First-principles data

Q: What does r²SCAN give for Ag₄FS₂ (Cmcm, No. 63)?
A: The real part of the relative permittivity at 633 nm is 2.8 and the imaginary permittivity ε″ at 633 nm is 1.7.

Task: estimate the r2SCAN+U result for CsMnO₂ (C2/c, No. 15).
Answer: average QTAIM charge of Cs 0.85 e, average QTAIM charge of Mn 1.66 e and average QTAIM charge of O -1.26 e

Q: What does r2SCAN+rVV10 give for ordered Sr₃BiAs₀.₅P₀.₅ (P2₁/c, No. 14)?
A: The formation energy per atom is -1.23 eV/atom.

Q: What does r²SCAN give for LaRhPt4 (Cmmm)?
A: The absorptive part ε2 of the interband dielectric function averaged from 800 to 2500 nm is 52.

Task: estimate the r²SCAN result for AlC₂Cr₃ (P6₃/mmc, No. 194).
Answer: absorptive part ε2 of the interband dielectric function averaged from 800 to 2500 nm 35

Q: What does r²SCAN give for La₃Pt₄Si₂ (C2/m, No. 12)?
A: The real part of the relative permittivity at 633 nm is -5.0 and the imaginary permittivity ε″ at 633 nm is 13.

Task: estimate the r2SCAN+U+rVV10 result for CrSbI6 (C2).
Answer: electron effective mass at 9° from [101] 0.90 m0, electron effective mass along b 3.0 m0 and electron effective mass at 8° from [101̄] 5.8 m0

Q: What does r2SCAN+U give for InMnO₆W (P4₂nm, No. 102)?
A: The Mn local moment is 3.40 Bohr magnetons and the W local moment is 0.05 Bohr magnetons.